Calculated properties

Y/F co-substituted polar orthorhombic HfO$_2$, Y at 12.5% of the cation sublattice and F at 6.25% of the anion sublattice, cell relaxed to zero stress, single Hf$_{28}$Y$_4$O$_{60}$F$_4$ SQS, all units switched together via the tetragonal structure by r2SCAN+rVV10 (remark: not checked against measurements) => transition-state energy for polarization switching, relative to the initial polar state 84.2 meV per formula unit, energy of the switched state referenced to the as-built state, dopants staying on the same sites 27.7 meV per formula unit, spontaneous polarisation along c, taken as half the switched charge 47.9 μC/cm²
β-Ga$_2$O$_3$, C$_{\mathrm{O}}$–C$_{\mathrm{O}}$ complex, charge -2, at a 3-fold site of O, Ci but nearly C2h symmetry, local vibrational mode: the 3rd highest of 3, shared by the defect's C and C by PBEsol at r2SCAN's lattice (remark: its lab check passed, but had no case like this; may lie within the host's longitudinal optical band) => harmonic wavenumber 805 cm⁻¹
F at the Σ11 [1$\bar{1}$0] symmetric tilt grain boundary with (113) boundary plane in fcc Ir, substitutional at Ir site, 8.16 solute atoms/nm² by r2SCAN + Landauer transport (remark: this method missed its lab check on pure metals' clean boundaries; the solute changed the boundary's structure; may not be converged) => solute-induced increase in specific grain boundary resistance 0.592 fΩ m², specific resistance 0.878 fΩ m², average electron reflection coefficient 64.1 %, Landauer–Büttiker conductance per unit area 0.7305 ×10¹⁵ S/m²
Si-H bond cleavage in Si(SiH$_3$)(SnH$_3$)(OH)-H (SiGeSn cluster model) by aqueous HF, associative pathway, 3 additional explicit waters, etchant concentration 1 mol/L by ωB97M-V/SMD//B3LYP-D4 (remark: this method missed its lab check) => electronic energy change on forming the reactant complex from the isolated reactants -34.5 kJ mol⁻¹, ΔE$_{elec}$ of TS1 (Si–F formation, 2 H transfers) vs. separated reactants 0.4 kJ mol⁻¹, electronic energy ΔE of the addition intermediate referenced to the free reactants -18.3 kJ mol⁻¹, electronic energy of the second transition state (Si–H bond breaking with hydrogen transfer) with respect to the isolated reactants 20.1 kJ mol⁻¹, electronic energy of the post-reaction complex with respect to the separated reactants -102.2 kJ mol⁻¹